Calculated properties

PET-OMAD-S (machine-learned potential) predicts that CaCdZnSe<sub>3</sub> in Imm2 (remark: without LO-TO splitting) has a highest-frequency Γ mode without LO–TO splitting of 253 cm-1.
GGA-PBEsol gives CsBiSSe in R3m (+1.6% biaxial strain in the (0001) plane, other dimensions held) an average electron effective mass of 0.19 m_0.
SOGGA gives As<sub>4</sub>SO<sub>7</sub> in P-1 (at 4.5 GPa) (remark: doubtful) a hole conductivity effective mass (directional harmonic mean) of 1.028 m_0.
LDA gives LiZn<sub>2</sub>AlSe<sub>4</sub> in I-4 a ΔH<sub>f</sub> of -0.86 eV atom⁻¹.